First-principles data

When LiBeAs (P4/nmm) (+1% uniaxial strain along [100]) is calculated with WC, the hole mass (harmonic mean over directions) is 0.282 m_e, the energy relative to the unstrained cell is 0.677 meV/atom and the uniaxial stress, positive in tension is 1.483 GPa.
When Te2P2O9 (Cc, no. 9) (+1.5% uniaxial strain along [100], other dimensions held) is calculated with DFT (PBEsol), the hole mass (harmonic mean over directions) is 2.329 m_e, the energy relative to the unstrained cell is 1.138 meV/atom and the uniaxial stress, positive in tension is 2.135 GPa.
We ran DFT (PBEsol) on cubic perovskite LaAlO3 (remark: doubtful) and found that its hole mass (harmonic mean over directions) is 0.892 m_e.
We ran DFT (PBEsol) on TiSi3C4 (P3m1, no. 156) and found that its hole mass (harmonic mean over directions) is 0.601 m_e.
We ran DFT (PBE) on SnSi5C6 (P31m) and found that its hole mass (harmonic mean over directions) is 0.653 m_e, its shear modulus (Hill average) is 161.1 GPa, its Young's modulus (Hill average) is 379.3 GPa, its elastic constant C11 is 436.3 GPa and its elastic constant C12 is 98.00 GPa.
When ordered NaBr0.75Cl0.25 (Pm-3m, no. 221) (+2% biaxial strain in the (001) plane) is calculated with DFT (PBEsol), the hole mass (harmonic mean over directions) is 1.036 m_e, the energy relative to the unstrained cell is 2.172 meV/atom and the mean in-plane stress, positive in tension is 0.947 GPa.
When B2NP (P-4m2, no. 115) is calculated with DFT (r2SCAN), the hole mass (harmonic mean over directions) is 0.277 m_e.
When Li2NbPO6 (R3) is calculated with DFT (PBE) (remark: doubtful), the hole mass (harmonic mean over directions) is 3.008 m_e.
When MgCdZn2O4 (Pm, no. 6) (+3% shear strain between [100] and [010]) is calculated with r2SCAN+D3(BJ), the hole mass (harmonic mean over directions) is 0.720 m_e.
We ran DFT (r2SCAN) on Ge3In2O6 (I4/mmm) (remark: doubtful) and found that its hole mass (harmonic mean over directions) is 1.095 m_e.
We ran DFT (r2SCAN) on LiSbO3 (R-3, no. 148) (remark: doubtful) and found that its hole mass (harmonic mean over directions) is 3.688 m_e.
When ordered GaP0.2As0.8 (R3m, no. 160) (+1.5% biaxial strain in the (0001) plane, other dimensions held) is calculated with DFT (r2SCAN), the hole mass (harmonic mean over directions) is 0.132 m_e.